First-principles data

1. alpha′-gallium(III) sulfide (Cc), (010) surface plane, 6.6-Å-thick slab: GGA-PBEsol CBM depth below vacuum 4.0 eV
2. ordered Ga$_{0.5}$Al$_{0.5}$Sb (Cm), point defect Sb$_\text{i}^{0}$, pure-element reservoirs, 36-atom supercell: GGA-PBE (remark: doubtful: it includes the strain energy of another functional's geometry) ΔE$_f$ 3.2 eV
3. GeSc$_2$SeTe$_3$, point defect V$_\text{Te}^{0}$ (site 2 of 3) in a sheet, cell size N$_{atoms}$ = 28: GGA-PBEsol out-of-plane distance between the outermost atoms 10.62 angstrom, avg. 1NN radial relaxation around the defect (+ outward, − inward) -0.052 angstrom, maximum host-atom displacement 0.111 angstrom
4. ordered InAs$_{0.5}$Sb$_{0.5}$ (Pmn2$_1$), (100) surface plane, 4.5-Å-thick slab: PBE+D3(BJ) CBM depth below vacuum 3.6 eV